DFT results

* rhombohedral La1 Rb1 S2 (R-3m), (10-14) slab: r²SCAN E<sub>surf</sub> 0.38 J/m^2